the 180° domain wall on (11-20) in R3c LiTaO3, the Y wall, at -2% biaxial strain across the polar axis by PBEsol -> wall width 2ξ of a tanh profile 2.8 Å
the 180° domain wall on (100) in tetragonal KNbO3, at -2% biaxial strain across the polar axis by PBEsol (remark: the same calculation in r2SCAN+rVV10 missed its lab check) -> wall width 2ξ of a tanh profile 2.0 Å